r2SCAN with HSE06 band edges run on MoIr/c-BN (110) interface (remark: this method failed its lab check) finished: electron barrier = 3.14 eV, hole barrier = 2.64 eV
r2SCAN with hybrid band edges run on film of amorphous B0.9Ba0.1O1.24N0.14 on Ga2AsSb (remark: a learned potential made the glass; this method failed its lab check) finished: electron barrier = 3.363 eV, hole barrier = 4.351 eV
r2SCAN+rVV10 run on MgTiO3 (10−14) with a Sb (0001) overlayer (remark: this method failed a lab check: a work of adhesion's change between two substrates) finished: work of separation = 0.38 J/m², work of adhesion (at most twice the metal's surface energy) = 0.38 J/m²
r2SCAN+rVV10 run on rutile RuO2 (110)/pyrite-type RuTe2 (100) (remark: this method failed a lab check: work of separation) finished: work of separation = 1.52 J/m²
r2SCAN+rVV10 run on hexagonal LaZn5 (10-10)/hexagonal CaAgAs (10-10) (remark: this method failed a lab check: work of separation) finished: work of separation = 2.17 J/m²
r2SCAN+rVV10 with HSE06 band edges run on P63/mmc BN(0001) on P-3m1 Pd3P2S8(0001) finished: valence offset (film less substrate) = -0.17 eV, conduction offset (film less substrate) = 2.83 eV
r2SCAN+rVV10 with HSE06 band edges run on rhombohedral InF3 (10-14)/TiSi2-type RuAl2 (101) stack finished: valence offset (film less substrate) = -5.05 eV, conduction offset (film less substrate) = 0.80 eV
r2SCAN+rVV10 with HSE06 band edges run on tetragonal FePt (101) on top of trigonal SrGeTeO6 (11-20) (remark: this method failed a lab check: a barrier's change between two metals on one substrate) finished: electron barrier = 1.64 eV, hole barrier = 3.60 eV